Ag3SbSe4 (I-42m) | r²SCAN+rVV10 | Se 4p-band center vs. E_F (occupied states) -3.04 eV
C10H12N4O3 (P21) | r²SCAN+rVV10 | V/N 8.3 A^3/atom